Crystal  Symmetry  Case  Theory  Remark  Result
cubic diamond (C)  -  beryllium–germanium complex (Be$_{C}$–Ge$_{C}$), charge 0, atom: C with 3 C at 1.51 to 1.53 Å and 1 Ge at 1.84 Å, 1.8 Å from the defect  PBEsol ΔSCF on r²SCAN geometries  such values missed their lab check; one k-point can split like atoms by about 0.3 eV  C 1s core-level shift (CLS) referenced to the ideal bulk crystal -1.19 eV
Mn_1 on Al(100)  -  -  r²SCAN+rVV10  -  closest Al separation at the diffusion saddle point (lowest-barrier hop) 2.57 Å; Δz from the clean surface's topmost atom, at the saddle point of the hop with the lowest activation energy 1.93 Å; abs(m$_s$) of the adatom from Hirshfeld partitioning, saddle point of the lowest-barrier hop 4.88 μ_B
a 5-atom Mn cluster on bare Si(100), with buckled dimers (p(2×2))  -  lowest flat-lying form  r²SCAN+rVV10  an atom lies within the surface; the flat form isn't level  smallest Mn-Mn separation within the cluster 2.73 Å; shortest distance to a surface Si atom 2.42 Å; total Bader charge of the cluster 2.71 e; net Hirshfeld spin moment of the cluster 4.2 μ_B; metal–support adhesion energy of the whole cluster, with the free cluster held in its adsorbed shape (positive if bound) 13.11 eV
Al–Y co-doped polar o-phase HfO$_2$ (Pca2_1) with Al on 3.12% and Y on 3.12% of cation sites, compensated by vacancies on 1.56% of O sites  -  fully relaxed at zero stress, one Hf$_{30}$AlYO$_{63}$ special quasirandom structure, uniform switching path that exchanges the polar and spacer layers  GGA-PBEsol  not checked against measurements; another path to the same state is lower  ferroelectric switching barrier 81.5 meV per formula unit
bare ruthenium (0001) substrate  -  band of the bend of CH bonded to two C and Ru (the 5th highest in wavenumber of 6 such; 7 modes per cell) at the reacting site after the step RuCp2 → C10H9Ru* + H* (RuCp2 dissociates at a C-H bond of a ring), in-plane cell area of 1.0 nm²  r²SCAN+rVV10  not checked against measurements; the product may have lower forms  IR intensity per cell with the field normal to the surface 6.0 km/mol
three-step thermal ALD process for Mo$_2$N with a MoF$_5$ dose, a NH$_3$ dose and a H$_2$ dose, in that order, on Mo/N-terminated β-Mo$_2$N(001)  -  doses: 10 Pa for 2 s then 100 Pa for 10 s then 100 Pa for 10 s, with 5 s purges  a mean-field microkinetic model on optB88-vdW//rev-vdW-DF2 (worse than guessing on published processes)  this model missed its lab check; the model lacks some of a nitride's states, so a lack of growth may be false; growth from the precursor alone may be false; saturation is unsure, as dense layers rebuild the surface; self-limited growth, off the film's composition  net GPC (Mo, 400 °C) 0.92 atoms/nm²; net GPC (N, 400 °C) 0.92 atoms/nm²
aqueous Sn–N bond cleavage by H$_2$O$_2$ (O–O bond intact) in the Sn(OH)$_3$-NHSn(OH)$_3$ cluster model of an oxidized tin nitride surface  -  pathway with the entering group first bound to the metal, at 1 M etchant with 3 more explicit waters  ωB97M-V/SMD//B3LYP-D4  this method missed its lab check; the metal has fewer neighbors than in many solids, so may react far more easily than its film; the metal may hold too few waters; ωB97M-V's barriers on metals are below measured ones; forms with a further bridge, which can be much lower, were left out  gas-phase electronic energy term in the Gibbs free energy barrier ΔG‡ at 25 °C 136.1 kJ mol⁻¹; continuum solvation correction ΔΔG_solv to the free-energy barrier at 25 °C -62.5 kJ mol⁻¹; vibrational zero-point term in the activation Gibbs energy at T = 25 °C -9.9 kJ mol⁻¹; thermal enthalpy component of the free energy barrier at 25 °C 2.3 kJ mol⁻¹; entropy correction (-TΔS) to the Gibbs activation energy at 25 °C -6.9 kJ mol⁻¹
Co substituting for W at the coincidence interface of tetragonal WSi$_2$(110) with Si-terminated 3C-SiC(111)  -  1 solute per 0.71 nm², 4:9 surface unit cell match, twist angle 0.2°, SiC strain -1.7% and -2.5%  GGA-PBEsol  the same calculation in r2SCAN missed its lab check; an idealized interface, with no sites tried inside the SiC; includes a transfer of charge that parted faces wouldn't have  Rice-Wang change in cleavage work per impurity atom (negative when embrittling), impurity left on the SiC side of the cleaved interface 1.86 eV
NbN  P$\bar{6}$m2, No. 187  bismuth substituting for nitrogen (Bi$_{N}$)  r²SCAN  not checked against measurements  defect formation energy of dissolved Bi, chemical potentials set by bulk Bi and N$_2$ 12.79 eV
gaseous SbH2(SMe)  -  name: dihydrido(methanethiolato)antimony  G0W0@ωB97X-D3(BJ)//ωB97X-D3(BJ)  -  BE of occupied level 1 (levels counted from the highest, degeneracies grouped) 9.1 eV
polar o-ZrO$_2$ co-doped with cation-site Y (6.25%) and anion-site H (3.12%)  -  no applied stress, random alloy modelled by one Zr$_{30}$Y$_2$O$_{62}$H$_2$ SQS, single-domain, axis convention: 1 the longest axis, 3 parallel to P on the fluorite-referenced branch  LDA  not checked against measurements  e$_{33}$ -1.68 C m⁻²; e$_{31}$ -0.97 C m⁻²; e$_{32}$ -1.63 C m⁻²; e$_{15}$ -0.12 C m⁻²; e$_{24}$ 0.73 C m⁻²
In-Ga-Zn oxide (amorphous, 2:1:2 metal atomic ratio)  -  O atom (bonded to 1 In, 1 Ga and 1 Zn; 3.60 Å from the defect) at an O vacancy (charge +2; the missing O was bonded to 2 In and 1 Ga; nearest metals Ga at 2.0 Å, In at 2.4 Å, In at 2.4 Å, Zn at 3.1 Å and Ga at 3.3 Å)  r²SCAN  such values missed their lab check; a learned potential made the glass  oxygen-17 quadrupolar coupling C_Q 5.76 MHz; EFG asymmetry parameter η 0.74
In-Ga-O in the amorphous phase (In:Ga at. ratio 1:1)  -  O atom (neighbours Ga at 1.89 Å (which has 5 O), Ga at 2.00 Å (5 O), In at 2.18 Å (7 O), In at 2.29 Å (6 O)), defect-free, melt-quenched sample 8, broadened by 1 eV, energy scale aligned to the experimental peak of ZnO  LAK with a full core hole on r²SCAN geometries  not checked against measurements; a learned potential made the glass  X-ray absorption cross-section σ at O K-edge peak 1 of 3 1.07 Mb; peak absorption cross section at the oxygen K edge (2nd peak out of 3) 0.93 Mb; O K-edge absorption cross section at the 3rd of 3 peaks 0.48 Mb
W(110) surface reaction step Al(CH$_3$)$_3$F(s) + WOF$_3$(s) → Al(CH$_3$)$_2$F(s) + WO(CH$_3$)F$_3$(s), with (s) denoting an adsorbed surface species  -  -  harmonic transition-state theory on rev-vdW-DF2  this method missed its lab check on barriers; a pose with a barely broken bond is lower; a lower path, on which other bonds change too, may exist; further bonds break past the saddle  log10 k$_{fwd}$ (s⁻¹ per site, unit coverages) at 200 °C -3.0; log10 k$_{fwd}$ (s⁻¹ per site, unit coverages) at 300 °C -0.2; log10 k$_{fwd}$ (s⁻¹ per site, unit coverages) at 400 °C 1.8
a regular Ge-Ge bond with added 2 H near the interface of GeO2 on Ge(001)  -  1.1 Å into the Ge from interface 1  HSE  one site in one model; shallow levels aren't counted; the passivant doesn't stay bonded at the defect; its depth differs with its charge  stable charge state at the Ge VBM 2 e; most stable charge state for a Fermi level at the Ge conduction-band edge 0.00 e
amorphous In-Ga-Zn oxide (In:Ga:Zn = 10:1:1)  -  O atom (bonded to 2 In, 1 Ga and 1 Zn; 3.07 Å from the defect) at an O vacancy holding one H (charge +1; as H on metal; the missing O was bonded to 2 Ga and 1 Zn; nearest metals Ga at 1.8 Å, Zn at 1.9 Å, Ga at 2.8 Å, Ga at 3.2 Å and In at 3.5 Å)  r²SCAN  such values missed their lab check; a learned potential made the glass  oxygen-17 quadrupolar coupling C_Q 4.19 MHz; EFG asymmetry parameter η 0.78
4H-SiC  P6$_3$mc, No. 186  scandium–vacancy complex (Sc$_{Si}$–V$_{Si}$), hexagonal and quasi-cubic Si sites, net spin 2 μB at charge -1 and 3 μB at charge -2, metastable configuration at charge -1  HISS  the same atoms are lower as another defect; may be a broken-symmetry spin state; the spin is unsure; the pair isn't bound at some charges; such values missed their lab check  PL band width W(0 K) for electron capture by the -1 state 0.33 eV; PL FWHM (0 K, hole capture, initial charge -2) 0.34 eV
tetragonal (P42/nmc) phase of HfO$_2$ doped with Y on 12.5% of cation sites, with 3.12% of the O sites vacant for charge compensation  -  epitaxial constraint: polar phase (001), biaxial strain -2%, orientation of lowest energy for this phase, 1 SQS, Hf$_{28}$Y$_4$O$_{62}$  r²SCAN  the same calculation in r2SCAN+rVV10 missed its lab check; the tetragonal cell is distorted, and is tetragonal only on average  mean strain-clamped static permittivity, electronic plus ionic 31.0; static ε$_r$ normal to the film (constant strain, C$_4$ axis along the film normal) 25.3; lowest principal clamped static permittivity ε^S 24.9; middle eigenvalue of the static dielectric tensor at fixed strain 28.9; ε$_{max}$^S (static, largest principal value) 39.3
substitutional platinum on an ruthenium site in a-Ru$_{50}$Ta$_{50}$  -  site-averaged  PBEsol on r²SCAN geometries  not checked against measurements; a learned potential made the glass; only 2 sites gave a value; sites were chosen for an easy hop of the host's atom  attractive interaction energy with a neighbouring Ru vacancy (negative if repulsive) 0.20 eV; barrier to jump into a neighbouring Ru vacancy 0.81 eV
InGaZnO$_4$  -  O recoil, layered, ordered Ga/Zn sites, lattice constants b < a < c, 1 Ga + 3 In neighbours, 182 atoms, T = 0 K, PKA direction [-0.93 1 -0.13], 51° from the nearest bond direction, impact parameter 0.7 Å on the O atom 3.3 Å along the path  r²SCAN molecular dynamics  this method missed its lab check in oxides; may be off, as a trajectory didn't conserve energy well; from the kinematics of one head-on collision with a free atom  threshold H ion energy for any lasting displacement damage 88.3 eV; threshold He ion energy for any lasting displacement damage 30.8 eV; threshold B ion energy for any lasting displacement damage 20.5 eV; threshold F ion energy for any lasting displacement damage 19.8 eV; threshold Ar ion energy for any lasting displacement damage 24.1 eV; threshold As ion energy for any lasting displacement damage 34.0 eV
α-cristobalite SiO$_2$(101) with a single-silanol density of 4.9 nm⁻²  -  band of the Si-O stretch of OH bonded to Si (mixed with the torsion of OH bonded to Si; 2 modes per cell) at the reacting site after the step O-H* + Hf(NEtMe)4 → O-Hf(NEtMe)3* + HNEtMe, in-plane cell area of 1.6 nm²  r²SCAN+rVV10  such values missed their lab check in r2SCAN+rVV10; the product may have lower forms  intensity-weighted centroid of the harmonic frequencies 977 cm^-1; harmonic frequency of the deuterated isotopologue (D replacing H) 893 cm^-1
monoclinic (P21/c) ZrO2 with Si on 3.12% of the cation sites and Ce on 3.12% of the cation sites  -  stress-free, one quasi-random Zr30SiCeO64 cell  r²SCAN+rVV10  -  mean Born effective charge on Si atoms 3.88 e; mean Born effective charge on Zr atoms 5.30 e; mean Born effective charge on Ce atoms 5.46 e; mean Born effective charge on O atoms -2.63 e
Co substituting for Al at the coincidence interface of Al-terminated θ-CuAl2(001) with Ti(0001)  -  one solute atom per 1.08 nm², with Ti strained 0.1% and -3.6% to fit a 3:15 surface-cell match at 15° rotation  r²SCAN  not checked against measurements; an idealized interface, with no sites tried inside the Ti; the partner has distorted; may depend strongly on the coverage; the host has moments that may be an artifact; the interface was relaxed in a higher electronic state  E$_{seg}$,min (from a substitutional site in bulk CuAl$_2$, negative if bound) -1.02 eV
SiH$_4$ on Si-terminated NbSi$_2$(10$\bar{1}$2) with 13.7 preadsorbed Si atoms per nm²  -  in-plane cell area 1.53 nm²  RPBE//rev-vdW-DF2  the same calculation in rev-vdW-DF2 missed its lab check on clean surfaces; the layer has a lower arrangement that the search missed  ΔE$_{ads}$ (negative for stable adsorption) 0.14 eV
Si-substituted GaAlAs$_2$ (P-4m2, 3.12% of Al atoms replaced, dopant density 3.4×10²⁰ cm⁻³)  -  ordered alloy supercell, periodic charge-neutral doping, pristine r2SCAN lattice constants, SOC not included  TASK on r²SCAN geometries  not checked against measurements  band velocity at the Fermi surface normalized to the undoped band's (corrected for the dopant array's band folding) 0.98; fraction of spectral weight remaining in the unfolded band at the Fermi surface (FS) 93 %; Si-derived fraction of the band at the Fermi level E$_F$ 2.3 %; projection of the pristine host band onto the atom the dopant replaces, at the Fermi surface 0.3 %
adsorbed RhH(PF$_3$)$_4$ on Rh(111) with preadsorbed PF$_3$ at 1.9 per nm²  -  in-plane cell area 1.57 nm²  rev-vdW-DF2  -  internal Rh-H bond length of the adsorbate 1.83 Å
monoclinic HfO$_2$  -  aluminum–tungsten complex (Al$_{Hf}$–W$_{Hf}$), charge -1, spin 1, about C1 symmetry, nucleus: W with 7 O at 2.04 to 2.20 Å, part of the defect and with the most spin  PBEsol on HSE06 geometries  transition-metal guests' couplings missed their lab check; the orbital term is left out, and may be large; the isotropic part lacks core polarization  ¹⁸³W anisotropic HFCC (A∥ − A$_{iso}$)/2 -9.35 MHz
aqueous-phase reaction H$_2$O$_2$ + Si(OH)$_3$(SiH(SiH$_3$)$_2$) -> H$_2$O + Si(OH)$_3$(OSiH(SiH$_3$)$_2$)  -  1 M undissociated species in pure water, implicit solvent only  r²SCAN-D4/SMD//B3LYP-D4  checked against only a few measurements  G(products) − G(reactants) at 25 °C -509.5 kJ mol⁻¹
GaAl7N8  Cm  interstitial Au, an ordered alloy  r²SCAN  -  Bader charge of the Au atom in charge state +1 -0.17 e; Bader charge of the Au atom in charge state 0 -0.72 e; Bader charge of the Au atom in charge state -1 -0.93 e
2H-MoSe$_2$ (P63/mmc) with a substitutional Sn_Mo density of 6.7×10²⁰ cm⁻³ (4.17% of the Mo sublattice)  -  periodically doped bulk layered solid, neutral dopants, cell held at the pristine r2SCAN+rVV10 size and shape, no spin-orbit interaction  r²SCAN on r²SCAN+rVV10 geometries  not checked against measurements  total moment μ$_{tot}$ per dopant 2 μ_B; magnetisation projected onto the Sn atom 0.01 μ_B; moment carried by the atoms neighbouring tin 0.04 μ_B
amorphous In-Zn oxide (In:Zn = 2:1)  -  O atom (of a hydroxyl; neighbours In at 2.25 Å (which has 6 O), In at 2.29 Å (6 O), In at 2.30 Å (6 O); H at 0.983 Å; 0.98 Å from the defect) at interstitial H (charge +1; as a hydroxyl; nearest metals Zn at 2.4 Å, In at 2.5 Å, In at 2.6 Å, In at 2.7 Å and Zn at 2.8 Å)  LAK with a full core hole on r²SCAN geometries  such values missed their lab check; a learned potential made the glass  shift in the O K-edge absorption threshold with respect to the same atom without the defect 2.29 eV; change in oxygen K-edge X-ray absorption centroid energy from that of the same atom without the defect 0.87 eV
amorphous HfO$_2$/amorphous In$_3$GaZn$_2$O$_8$ heterostructure  -  In atom (bonded to 4 O at 2.17 to 2.31 Å and 1 Zn at 2.65 Å; 1.9 Å from the defect's centre; 1.4 Å into the amorphous In3GaZn2O8 from the interface) at an O vacancy (charge 0; 0.4 Å into the amorphous HfO2 from the interface) in a stack  PBEsol ΔSCF on HSE06 geometries  atoms' shifts narrowly missed their lab check; one small model of the interface  In 3d BE shift (reference: mean peak position inside the amorphous In$_3$GaZn$_2$O$_8$, defect absent) -0.58 eV; initial-state contribution to the In 3d core-level shift relative to the mean line position inside defect-free amorphous In$_3$GaZn$_2$O$_8$ -0.19 eV; In 3d CLS, screening part (ref. mean line inside defect-free a-In$_3$GaZn$_2$O$_8$) -0.39 eV